DFT results

When H3NNaO3P (P63, hexagonal) is calculated with r2SCAN + spin-orbit coupling, the spin-splitting energy ΔE (VB) is 0.00 meV and the SOC-induced conduction-band spin splitting is 0.00 meV.
We ran r2SCAN + spin-orbit coupling on C13H18N2O6 (P-1, triclinic) and found that its spin-splitting energy ΔE (VB) is 0.00 meV, its valence-band spin-splitting coefficient α is 0.00 eV Å, its SOC-induced conduction-band spin splitting is 0.00 meV and its SOC-induced spin-splitting parameter α (conduction band) is 0.00 eV Å.